Calculated properties

compound	space group	method	result
Cs<sub>3</sub>EuF<sub>6</sub>	R-3m	r2SCAN meta-GGA	mean Bader basin volume (Cs) 36.7 Å³; mean Bader basin volume (Eu) 15.1 Å³; mean Bader basin volume (F) 18.1 Å³
Pb<sub>2</sub>MgIrO<sub>6</sub>	P2<sub>1</sub>/c	r2SCAN meta-GGA	mean Bader basin volume (Pb) 18.6 Å³; mean Bader basin volume (Mg) 4.6 Å³; mean Bader basin volume (Ir) 10.3 Å³; mean Bader basin volume (O) 12.1 Å³
Mg<sub>2</sub>RhCu<sub>3</sub>	R-3m	r2SCAN meta-GGA	mean Bader basin volume (Mg) 6.2 Å³; mean Bader basin volume (Rh) 25.8 Å³; mean Bader basin volume (Cu) 16.2 Å³
Sb<sub>4</sub>Se<sub>3</sub>	R-3m	r2SCAN+rVV10	mean Bader basin volume (Sb) 27.6 Å³; mean Bader basin volume (Se) 29.5 Å³
SrAg7Al5	Imm2	r2SCAN meta-GGA	mean Bader basin volume (Sr) 17.8 Å³; mean Bader basin volume (Ag) 21.5 Å³; mean Bader basin volume (Al) 13.4 Å³
Cs2CrPu3O12	C2/m	r2SCAN+U	mean Bader basin volume (Cs) 38.2 Å³; mean Bader basin volume (Cr) 7.5 Å³; mean Bader basin volume (Pu) 13.9 Å³; mean Bader basin volume (O) 15.2 Å³
YRh<sub>2</sub>PdGa<sub>4</sub>	R-3m	r2SCAN meta-GGA	mean Bader basin volume (Y) 16.5 Å³; mean Bader basin volume (Rh) 19.5 Å³; mean Bader basin volume (Pd) 15.7 Å³; mean Bader basin volume (Ga) 15.3 Å³
Na5V3F12	P-62m	r2SCAN+U	mean Bader basin volume (Na) 8.1 Å³; mean Bader basin volume (V) 9.4 Å³; mean Bader basin volume (F) 14.4 Å³
Rh<sub>2</sub>GeSb	Pmc2<sub>1</sub>	r2SCAN meta-GGA	mean Bader basin volume (Rh) 17.3 Å³; mean Bader basin volume (Ge) 15.0 Å³; mean Bader basin volume (Sb) 18.6 Å³
Ca2PtGaO6	P21/c	r2SCAN meta-GGA	mean Bader basin volume (Ca) 11.0 Å³; mean Bader basin volume (Pt) 11.7 Å³; mean Bader basin volume (Ga) 6.8 Å³; mean Bader basin volume (O) 11.9 Å³
PtPS	Pbcn	r2SCAN+rVV10	mean Bader basin volume (Pt) 20.8 Å³; mean Bader basin volume (P) 13.9 Å³; mean Bader basin volume (S) 20.9 Å³
YHfB<sub>4</sub>	P6/mmm	r2SCAN meta-GGA	mean Bader basin volume (Y) 13.5 Å³; mean Bader basin volume (Hf) 11.4 Å³; mean Bader basin volume (B) 10.1 Å³
NiPt<sub>7</sub>Cu<sub>4</sub>	P-3m1	r2SCAN meta-GGA	mean Bader basin volume (Ni) 10.4 Å³; mean Bader basin volume (Pt) 16.1 Å³; mean Bader basin volume (Cu) 10.8 Å³
TlAg<sub>3</sub>TiSe<sub>4</sub>	P-43m	r2SCAN+rVV10	mean Bader basin volume (Tl) 35.5 Å³; mean Bader basin volume (Ag) 24.7 Å³; mean Bader basin volume (Ti) 10.8 Å³; mean Bader basin volume (Se) 33.1 Å³
InNbOCl4	C2	r2SCAN+rVV10	mean Bader basin volume (In) 26.9 Å³; mean Bader basin volume (Nb) 10.4 Å³; mean Bader basin volume (O) 14.6 Å³; mean Bader basin volume (Cl) 28.3 Å³
LaAg4In	F-43m	r2SCAN meta-GGA	mean Bader basin volume (La) 22.1 Å³; mean Bader basin volume (Ag) 19.8 Å³; mean Bader basin volume (In) 25.6 Å³